First-principles data

r²SCAN predicts that Ca$_{3}$SeO$_{6}$ (R$\bar{3}$) has a root-mean-square displacement of Ca along one axis at 0 K of 0.045 Å, a root-mean-square displacement of Se along one axis at 0 K of 0.032 Å and a root-mean-square displacement of O along one axis at 0 K of 0.055 Å.
r2SCAN+rVV10 gives RbNa$_{2}$Au$_{3}$As$_{2}$ (R$\bar{3}$m) a root-mean-square displacement of Rb along one axis at 0 K of 0.052 Å, a root-mean-square displacement of Na along one axis at 0 K of 0.082 Å, a root-mean-square displacement of Au along one axis at 0 K of 0.040 Å and a root-mean-square displacement of As along one axis at 0 K of 0.045 Å.
r²SCAN predicts that SrPdAs (P6$_{3}$/mmc) has a root-mean-square displacement of Sr along one axis at 0 K of 0.045 Å, a root-mean-square displacement of Pd along one axis at 0 K of 0.042 Å and a root-mean-square displacement of As along one axis at 0 K of 0.045 Å.
r²SCAN gives K2Be(C2O4)2 (Pnma) a root-mean-square displacement of K along one axis at 0 K of 0.063 Å, a root-mean-square displacement of Be along one axis at 0 K of 0.065 Å, a root-mean-square displacement of C along one axis at 0 K of 0.060 Å and a root-mean-square displacement of O along one axis at 0 K of 0.070 Å.
r²SCAN gives LiSrC$_{3}$O$_{3}$N$_{3}$ (C2/c) a root-mean-square displacement of Li along one axis at 0 K of 0.082 Å, a root-mean-square displacement of Sr along one axis at 0 K of 0.043 Å, a root-mean-square displacement of C along one axis at 0 K of 0.052 Å, a root-mean-square displacement of O along one axis at 0 K of 0.062 Å and a root-mean-square displacement of N along one axis at 0 K of 0.058 Å.
r2SCAN+U gives Fe$_{3}$B$_{7}$O$_{14}$ (Cc) a root-mean-square displacement of Fe along one axis at 0 K of 0.041 Å, a root-mean-square displacement of B along one axis at 0 K of 0.048 Å and a root-mean-square displacement of O along one axis at 0 K of 0.049 Å.
r²SCAN gives gamma-MnP$_{4}$ a root-mean-square displacement of Mn along one axis at 0 K of 0.034 Å and a root-mean-square displacement of P along one axis at 0 K of 0.042 Å.
r2SCAN+rVV10 predicts that BaS$_{3}$ (P2$_{1}$2$_{1}$2) has a root-mean-square displacement of Ba along one axis at 0 K of 0.043 Å and a root-mean-square displacement of S along one axis at 0 K of 0.060 Å.
r2SCAN+U gives MgMnSnO4 (Imma) a root-mean-square displacement of Mg along one axis at 0 K of 0.050 Å, a root-mean-square displacement of Mn along one axis at 0 K of 0.043 Å, a root-mean-square displacement of Sn along one axis at 0 K of 0.031 Å and a root-mean-square displacement of O along one axis at 0 K of 0.053 Å.
r2SCAN+rVV10 gives TlSrPS$_{4}$ (Pnma) a root-mean-square displacement of Tl along one axis at 0 K of 0.048 Å, a root-mean-square displacement of Sr along one axis at 0 K of 0.049 Å, a root-mean-square displacement of P along one axis at 0 K of 0.049 Å and a root-mean-square displacement of S along one axis at 0 K of 0.060 Å.
r2SCAN+U predicts that BaVAs$_{2}$O$_{8}$ (P2$_{1}$/c) has a root-mean-square displacement of Ba along one axis at 0 K of 0.042 Å, a root-mean-square displacement of V along one axis at 0 K of 0.041 Å, a root-mean-square displacement of As along one axis at 0 K of 0.037 Å and a root-mean-square displacement of O along one axis at 0 K of 0.064 Å.
r²SCAN gives AuCd-type MoPt a root-mean-square displacement of Mo along one axis at 0 K of 0.031 Å and a root-mean-square displacement of Pt along one axis at 0 K of 0.026 Å.
r²SCAN gives Cs$_{3}$ZnH$_{5}$ (I4/mcm) a root-mean-square displacement of Cs along one axis at 0 K of 0.054 Å, a root-mean-square displacement of Zn along one axis at 0 K of 0.057 Å and a root-mean-square displacement of H along one axis at 0 K of 0.172 Å.
r2SCAN+rVV10 gives PbTe2 (Pa-3) a root-mean-square displacement of Pb along one axis at 0 K of 0.046 Å and a root-mean-square displacement of Te along one axis at 0 K of 0.050 Å.
r²SCAN predicts that Ca$_{2}$Zr$_{7}$O$_{16}$ (R$\bar{3}$) has a root-mean-square displacement of Ca along one axis at 0 K of 0.050 Å, a root-mean-square displacement of Zr along one axis at 0 K of 0.032 Å and a root-mean-square displacement of O along one axis at 0 K of 0.055 Å.
r²SCAN predicts that La2Pd2O5 (P42/m) has a root-mean-square displacement of La along one axis at 0 K of 0.032 Å, a root-mean-square displacement of Pd along one axis at 0 K of 0.032 Å and a root-mean-square displacement of O along one axis at 0 K of 0.054 Å.
r²SCAN gives URuGa (P$\bar{6}$2m) a root-mean-square displacement of U along one axis at 0 K of 0.031 Å, a root-mean-square displacement of Ru along one axis at 0 K of 0.043 Å and a root-mean-square displacement of Ga along one axis at 0 K of 0.041 Å.
r2SCAN+rVV10 predicts that ZrSeS2 (P21/m) has a root-mean-square displacement of Zr along one axis at 0 K of 0.036 Å, a root-mean-square displacement of Se along one axis at 0 K of 0.039 Å and a root-mean-square displacement of S along one axis at 0 K of 0.055 Å.
r2SCAN+rVV10 gives Cs$_{2}$Au$_{2}$SnS$_{4}$ (Fddd) a root-mean-square displacement of Cs along one axis at 0 K of 0.051 Å, a root-mean-square displacement of Au along one axis at 0 K of 0.041 Å, a root-mean-square displacement of Sn along one axis at 0 K of 0.042 Å and a root-mean-square displacement of S along one axis at 0 K of 0.058 Å.
r2SCAN+U gives CoGaTeO$_{6}$ (P4$_{2}$nm) a root-mean-square displacement of Co along one axis at 0 K of 0.032 Å, a root-mean-square displacement of Ga along one axis at 0 K of 0.034 Å, a root-mean-square displacement of Te along one axis at 0 K of 0.026 Å and a root-mean-square displacement of O along one axis at 0 K of 0.051 Å.
r2SCAN+rVV10 gives LaAgGeTe$_{3}$ (P2$_{1}$/m) a root-mean-square displacement of Ag along one axis at 0 K of 0.047 Å, a root-mean-square displacement of La along one axis at 0 K of 0.039 Å, a root-mean-square displacement of Ge along one axis at 0 K of 0.054 Å and a root-mean-square displacement of Te along one axis at 0 K of 0.040 Å.
r2SCAN+U gives Bi2AlCrO6 (R3) a root-mean-square displacement of Bi along one axis at 0 K of 0.031 Å, a root-mean-square displacement of Al along one axis at 0 K of 0.043 Å, a root-mean-square displacement of Cr along one axis at 0 K of 0.035 Å and a root-mean-square displacement of O along one axis at 0 K of 0.055 Å.
r²SCAN gives HoVO4 (I41/a) a root-mean-square displacement of Ho along one axis at 0 K of 0.030 Å, a root-mean-square displacement of V along one axis at 0 K of 0.036 Å and a root-mean-square displacement of O along one axis at 0 K of 0.056 Å.
r²SCAN gives MgAlO(PO$_{4}$) (P2$_{1}$/c) a root-mean-square displacement of Mg along one axis at 0 K of 0.051 Å, a root-mean-square displacement of Al along one axis at 0 K of 0.043 Å, a root-mean-square displacement of P along one axis at 0 K of 0.039 Å and a root-mean-square displacement of O along one axis at 0 K of 0.058 Å.
r²SCAN predicts that Mn3Sn2 (Pnma) has a root-mean-square displacement of Mn along one axis at 0 K of 0.045 Å and a root-mean-square displacement of Sn along one axis at 0 K of 0.039 Å.
r2SCAN+U+rVV10 gives MnI2 (P-3m1) a root-mean-square displacement of Mn along one axis at 0 K of 0.055 Å and a root-mean-square displacement of I along one axis at 0 K of 0.044 Å.
r²SCAN gives La$_{2}$Ni$_{2}$Zn (Immm) a root-mean-square displacement of La along one axis at 0 K of 0.042 Å, a root-mean-square displacement of Ni along one axis at 0 K of 0.055 Å and a root-mean-square displacement of Zn along one axis at 0 K of 0.047 Å.
r²SCAN gives BaRhRuO$_{6}$ (P312) a root-mean-square displacement of Ba along one axis at 0 K of 0.040 Å, a root-mean-square displacement of Rh along one axis at 0 K of 0.033 Å, a root-mean-square displacement of Ru along one axis at 0 K of 0.033 Å and a root-mean-square displacement of O along one axis at 0 K of 0.059 Å.
r²SCAN gives CaZn$_{2}$N$_{2}$ (P$\bar{3}$m1) a root-mean-square displacement of Ca along one axis at 0 K of 0.045 Å, a root-mean-square displacement of Zn along one axis at 0 K of 0.041 Å and a root-mean-square displacement of N along one axis at 0 K of 0.055 Å.
r²SCAN gives h-ZrRuP (P-62m) a root-mean-square displacement of Zr along one axis at 0 K of 0.035 Å, a root-mean-square displacement of Ru along one axis at 0 K of 0.035 Å and a root-mean-square displacement of P along one axis at 0 K of 0.045 Å.
r2SCAN+U gives TbCrTeO6 (P-31c) a root-mean-square displacement of Tb along one axis at 0 K of 0.031 Å, a root-mean-square displacement of Cr along one axis at 0 K of 0.036 Å, a root-mean-square displacement of Te along one axis at 0 K of 0.028 Å and a root-mean-square displacement of O along one axis at 0 K of 0.053 Å.
r²SCAN predicts that RhSbP (P21/c) has a root-mean-square displacement of Rh along one axis at 0 K of 0.031 Å, a root-mean-square displacement of Sb along one axis at 0 K of 0.032 Å and a root-mean-square displacement of P along one axis at 0 K of 0.044 Å.